Y2Zr7O2N8 [R-3m] | r2SCAN | net magnetic moment μ 0.00 Bohr magnetons per atom
Na2Ba2Te3 [I213] | r2SCAN+rVV10 | net magnetic moment μ 0.00 Bohr magnetons per atom